Relaxed structures from a DFT study of these cases:
- interstitial O in ZrN (Fm-3m)
- a neutral N vacancy in ZrN (Fm-3m)
- O trapped at a vacancy of N in ZrN (Fm-3m)
- a neutral Zr vacancy in ZrN (Fm-3m)
- O trapped at a vacancy of Zr in ZrN (Fm-3m)
- O migration by the interstitial mechanism in ZrN (Fm-3m)

They can include metastable forms, forms that only their symmetry keeps from distorting, and reference structures, such as a clean host or a free molecule. Many lattices were held, and may come from another functional. Learned potentials proposed many of the starting structures, and made any amorphous part.

A supercell (64 N, 1 O and 64 Zr atoms), relaxed in r2SCAN:
129
Lattice="0 9.1772 9.1772 9.1772 0 9.1772 9.1772 9.1772 0" pbc="T T T"
N 2.123 2.123 2.123
N 4.759 4.759 2.126
N 6.894 6.893 2.288
N 9.168 9.168 2.288
O 3.443 3.442 3.444
Zr 4.613 4.612 4.613
N 6.862 4.59 4.59
Zr 9.182 4.591 4.592
N 4.59 6.862 4.59
Zr 6.891 6.891 4.59
N 9.179 6.88 4.59
Zr 11.468 6.875 4.593
Zr 4.591 9.182 4.592
N 6.881 9.178 4.59
Zr 9.168 9.168 4.59
N 11.469 9.194 4.594
Zr 11.449 11.449 4.609
Zr 6.876 11.468 4.592
N 9.194 11.469 4.594
N 4.76 2.125 4.76
N 2.126 4.759 4.76
N 6.894 2.287 6.894
N 4.59 4.59 6.863
Zr 6.891 4.589 6.892
N 9.179 4.589 6.881
Zr 11.468 4.592 6.876
N 2.287 6.893 6.894
Zr 4.589 6.891 6.891
N 6.888 6.887 6.888
Zr 9.176 6.886 6.887
N 11.467 6.878 6.879
N 4.589 9.179 6.881
Zr 6.886 9.176 6.887
N 9.174 9.174 6.884
Zr 11.473 9.169 6.892
N 13.772 9.169 6.892
Zr 4.592 11.468 6.876
N 6.878 11.467 6.879
Zr 9.169 11.473 6.892
N 11.468 11.468 6.864
Zr 13.771 11.463 6.915
N 9.169 13.772 6.892
Zr 11.463 13.77 6.915
N 9.168 2.288 9.168
Zr 4.591 4.591 9.183
N 6.881 4.589 9.179
Zr 9.168 4.59 9.169
N 11.469 4.593 9.194
N 4.589 6.88 9.179
Zr 6.886 6.886 9.177
N 9.174 6.883 9.175
Zr 11.473 6.891 9.169
N 13.772 6.891 9.17
N 2.288 9.168 9.168
Zr 4.59 9.168 9.169
N 6.884 9.174 9.175
Zr 9.174 9.174 9.175
N 11.471 9.18 9.18
Zr 13.767 9.184 9.185
N 16.056 9.18 9.18
N 4.593 11.469 9.194
Zr 6.892 11.473 9.169
N 9.18 11.47 9.18
Zr 11.469 11.469 9.181
N 13.765 11.475 9.19
Zr 16.053 11.47 9.184
N 6.892 13.772 9.17
Zr 9.184 13.767 9.185
N 11.475 13.765 9.19
N 9.18 16.056 9.18
Zr 11.471 16.053 9.184
Zr 11.449 4.609 11.45
Zr 4.609 11.449 11.45
Zr 6.875 4.592 11.468
N 9.194 4.593 11.469
Zr 4.592 6.875 11.468
N 6.878 6.878 11.467
Zr 9.169 6.892 11.473
N 11.468 6.863 11.469
Zr 13.771 6.914 11.463
N 4.593 9.193 11.469
Zr 6.892 9.168 11.473
N 9.18 9.18 11.471
Zr 11.469 9.18 11.47
N 13.765 9.189 11.475
Zr 16.053 9.183 11.471
N 6.863 11.468 11.469
Zr 9.181 11.469 11.469
N 11.477 11.477 11.478
Zr 13.772 11.465 11.466
N 16.051 11.474 11.474
Zr 18.325 11.467 11.468
Zr 6.915 13.77 11.463
N 9.19 13.765 11.475
Zr 11.465 13.772 11.466
N 13.761 13.761 11.476
Zr 9.183 16.053 11.471
N 11.474 16.05 11.474
Zr 11.467 18.325 11.468
N 9.169 6.891 13.773
Zr 11.463 6.914 13.771
N 6.892 9.169 13.773
Zr 9.184 9.184 13.767
N 11.475 9.189 13.766
Zr 6.915 11.463 13.771
N 9.19 11.475 13.766
Zr 11.465 11.465 13.772
N 13.762 11.475 13.762
N 11.475 13.761 13.762
Zr 13.772 13.771 13.772
N 16.052 13.761 13.762
Zr 18.323 13.771 13.772
N 13.762 16.051 13.762
Zr 16.055 16.055 13.766
Zr 13.772 18.323 13.772
N 9.18 9.18 16.056
Zr 11.471 9.183 16.054
Zr 9.183 11.47 16.054
N 11.474 11.474 16.051
N 13.762 13.762 16.052
Zr 16.055 13.765 16.055
Zr 13.766 16.055 16.055
N 16.058 16.058 16.058
Zr 18.346 16.065 16.066
Zr 16.065 18.346 16.066
Zr 11.467 11.467 18.326
Zr 13.772 13.771 18.324
Zr 16.065 16.065 18.346
Zr 18.346 18.346 18.347

A supercell (63 N, 1 O and 64 Zr atoms), relaxed in r2SCAN:
128
Lattice="0 9.1772 9.1772 9.1772 0 9.1772 9.1772 9.1772 0" pbc="T T T"
Zr 0.001 0.001 0.001
Zr 4.587 4.587 0.003
O 2.292 2.293 2.295
N 4.579 4.578 2.294
Zr 6.874 4.593 2.292
Zr 4.593 6.875 2.292
N 6.882 6.882 2.294
Zr 9.171 6.89 2.296
Zr 6.89 9.171 2.297
N 9.187 9.187 2.294
Zr 4.587 0.002 4.587
N 4.579 2.294 4.579
Zr 6.875 2.291 4.594
Zr 0.002 4.587 4.587
N 2.294 4.578 4.578
Zr 4.587 4.587 4.587
N 6.887 4.589 4.589
Zr 2.292 6.875 4.594
N 4.589 6.887 4.589
Zr 6.883 6.884 4.591
N 9.176 6.88 4.59
Zr 11.471 6.887 4.592
N 6.88 9.176 4.59
Zr 9.178 9.178 4.586
N 11.471 9.184 4.582
Zr 6.886 11.471 4.592
N 9.184 11.471 4.581
Zr 11.472 11.472 4.659
Zr 4.593 2.292 6.875
N 6.882 2.294 6.883
Zr 9.172 2.297 6.891
Zr 2.291 4.593 6.875
N 4.589 4.589 6.887
Zr 6.883 4.591 6.883
N 9.176 4.59 6.88
Zr 11.471 4.591 6.887
N 2.294 6.882 6.883
Zr 4.591 6.883 6.883
N 6.882 6.883 6.883
Zr 9.174 6.881 6.882
N 11.471 6.882 6.883
Zr 13.768 6.883 6.884
Zr 2.296 9.172 6.89
N 4.59 9.176 6.88
Zr 6.882 9.174 6.882
N 9.176 9.176 6.883
Zr 11.471 9.174 6.879
N 13.766 9.175 6.886
Zr 4.591 11.471 6.887
N 6.882 11.471 6.883
Zr 9.174 11.472 6.879
N 11.472 11.472 6.892
Zr 6.883 13.768 6.883
N 9.175 13.766 6.886
Zr 6.89 2.296 9.172
N 9.187 2.293 9.187
N 6.88 4.59 9.176
Zr 9.178 4.585 9.178
N 11.471 4.582 9.184
Zr 2.296 6.89 9.172
N 4.59 6.88 9.176
Zr 6.882 6.882 9.175
N 9.176 6.883 9.176
Zr 11.471 6.879 9.174
N 13.766 6.885 9.175
N 2.293 9.186 9.187
Zr 4.585 9.178 9.178
N 6.883 9.176 9.176
Zr 9.181 9.181 9.181
N 11.474 9.174 9.174
Zr 13.762 9.18 9.18
N 16.055 9.177 9.177
N 4.582 11.471 9.184
Zr 6.878 11.471 9.174
N 9.174 11.474 9.174
Zr 11.468 11.468 9.165
N 13.767 11.471 9.175
N 6.885 13.767 9.175
Zr 9.179 13.762 9.18
N 11.471 13.767 9.175
Zr 13.762 13.763 9.18
N 9.176 16.055 9.177
Zr 6.886 4.592 11.471
N 9.184 4.581 11.471
Zr 11.472 4.659 11.472
Zr 4.591 6.886 11.471
N 6.883 6.883 11.471
Zr 9.174 6.878 11.471
N 11.472 6.892 11.472
N 4.581 9.183 11.471
Zr 6.878 9.174 11.472
N 9.174 9.174 11.474
Zr 11.468 9.165 11.468
N 13.767 9.175 11.471
Zr 4.659 11.473 11.472
N 6.892 11.472 11.472
Zr 9.165 11.468 11.468
N 11.471 11.471 11.472
Zr 13.777 11.474 11.474
N 16.05 11.47 11.471
Zr 18.282 11.47 11.47
N 9.175 13.767 11.471
Zr 11.474 13.777 11.474
N 13.768 13.768 11.468
N 11.47 16.05 11.471
Zr 11.47 18.283 11.47
Zr 6.883 6.884 13.768
N 9.175 6.885 13.766
N 6.885 9.175 13.766
Zr 9.179 9.179 13.763
N 11.471 9.175 13.767
Zr 13.763 9.18 13.763
N 9.175 11.471 13.767
Zr 11.474 11.474 13.777
N 13.768 11.468 13.768
Zr 9.18 13.763 13.763
N 11.468 13.768 13.768
Zr 13.761 13.761 13.761
N 16.059 13.767 13.767
N 13.767 16.059 13.767
N 9.176 9.177 16.056
N 11.47 11.47 16.05
N 13.766 13.767 16.059
N 16.059 16.059 16.06
Zr 18.351 16.059 16.059
Zr 16.059 18.351 16.059
Zr 11.47 11.47 18.284
Zr 16.059 16.059 18.351

A supercell (64 N, 1 O and 63 Zr atoms), relaxed in r2SCAN:
128
Lattice="0 9.1772 9.1772 9.1772 0 9.1772 9.1772 9.1772 0" pbc="T T T"
N 2.265 2.281 2.283
N 4.587 4.588 2.291
N 6.896 6.909 2.283
N 9.339 9.021 2.6
N 9.181 11.473 4.547
N 4.588 2.29 4.589
Zr 0 4.584 4.585
N 2.292 4.59 4.591
Zr 4.585 4.591 4.592
N 6.888 4.586 4.588
Zr 2.292 6.886 4.596
N 4.587 6.886 4.588
Zr 6.89 6.886 4.59
N 9.182 6.866 4.601
Zr 11.475 6.877 4.601
Zr 4.591 9.177 4.587
N 6.883 9.171 4.55
N 11.491 9.169 4.606
Zr 6.893 11.46 4.602
Zr 11.466 11.464 4.59
Zr 9.167 9.186 4.668
N 6.896 2.282 6.91
Zr 2.292 4.595 6.887
N 4.588 4.587 6.886
Zr 6.89 4.589 6.888
N 9.182 4.6 6.867
Zr 11.475 4.599 6.878
Zr 0.002 6.935 6.936
N 2.287 6.887 6.889
Zr 4.58 6.885 6.886
N 6.875 6.884 6.885
Zr 9.177 6.889 6.89
N 11.467 6.888 6.889
Zr 13.754 6.878 6.878
Zr 2.244 9.174 6.935
N 4.576 9.175 6.887
Zr 6.877 9.174 6.891
N 9.177 9.176 6.923
Zr 11.463 9.18 6.893
N 13.75 9.169 6.865
Zr 4.589 11.468 6.888
N 6.885 11.469 6.883
Zr 9.183 11.475 6.894
N 11.472 11.479 6.879
Zr 13.762 11.464 6.886
Zr 6.886 13.762 6.891
N 9.18 13.782 6.883
N 9.339 2.599 9.022
N 15.752 9.011 9.012
N 6.883 4.549 9.172
Zr 4.591 4.586 9.178
N 11.491 4.605 9.17
Zr 9.166 4.667 9.187
Zr 2.244 6.934 9.175
N 4.576 6.886 9.177
Zr 6.877 6.89 9.175
N 9.177 6.922 9.177
Zr 11.463 6.893 9.181
N 13.75 6.863 9.17
N 2.378 9.185 9.186
Zr 4.644 9.175 9.176
N 6.902 9.182 9.184
Zr 9.171 9.181 9.182
N 11.433 9.175 9.176
Zr 13.687 9.188 9.189
Zr 2.276 11.429 9.159
Zr 16.14 11.388 9.188
N 4.58 11.467 9.179
Zr 6.876 11.478 9.168
N 9.17 11.451 9.186
Zr 11.462 11.474 9.169
N 13.803 11.471 9.173
Zr 9.178 13.709 9.173
Zr 4.601 13.753 9.176
N 6.886 13.775 9.181
N 11.467 13.779 9.177
N 9.169 15.974 9.183
Zr 6.921 16.077 9.16
O 17.416 10.108 10.109
Zr 2.276 9.158 11.43
Zr 16.14 9.187 11.389
Zr 18.344 11.385 11.386
Zr 9.196 16.079 11.434
N 9.181 4.546 11.474
Zr 6.893 4.601 11.461
Zr 11.466 4.589 11.465
Zr 4.589 6.887 11.469
N 6.885 6.882 11.47
Zr 9.183 6.893 11.476
N 11.472 6.878 11.48
Zr 13.762 6.885 11.465
N 4.58 9.178 11.468
Zr 6.876 9.167 11.479
N 9.17 9.185 11.452
Zr 11.462 9.168 11.476
N 13.803 9.172 11.472
Zr 4.588 11.47 11.471
N 6.888 11.466 11.467
Zr 9.184 11.476 11.477
N 11.47 11.47 11.472
Zr 13.754 11.46 11.461
Zr 6.884 13.763 11.467
N 9.175 13.771 11.467
Zr 11.466 13.766 11.467
N 13.765 13.763 11.469
N 11.476 16.055 11.473
N 15.977 11.556 11.557
Zr 9.178 9.172 13.71
Zr 6.886 6.89 13.763
N 9.18 6.881 13.783
Zr 4.6 9.174 13.754
N 6.886 9.18 13.776
N 11.467 9.176 13.78
Zr 6.884 11.466 13.764
N 9.175 11.466 13.773
Zr 11.466 11.466 13.767
N 13.765 11.468 13.764
Zr 9.178 13.758 13.759
N 11.466 13.76 13.761
Zr 13.765 13.764 13.765
N 16.06 13.766 13.767
N 13.768 16.063 13.763
N 9.169 9.182 15.976
Zr 6.921 9.158 16.078
Zr 9.196 11.433 16.08
N 11.476 11.472 16.056
N 13.768 13.762 16.064
N 16.061 16.054 16.055
